A Ga atom (bonded to 5 O; 3.30 Å from the defect) at interstitial H (charge -1; as H on metal; nearest metals Zn at 1.7 Å, In at 1.9 Å, Zn at 2.7 Å, In at 2.9 Å and Ga at 3.3 Å) in InGaZnO4 in the amorphous phase was studied in DFT (r2SCAN) (remark: not checked against measurements; a learned potential made the glass; usually not the lowest form at this charge; includes a lasting rearrangement of the glass; without the cell's charged background, about 0.2 eV higher per unit of positive charge; with the core hole its sign may differ), where its initial-state Ga 1s core-level binding energy shift relative to the Ga average in the defect-free film equals -0.34 eV and its initial-state Ga 1s core-level binding energy shift relative to the same atom in the defect-free structure equals -0.09 eV.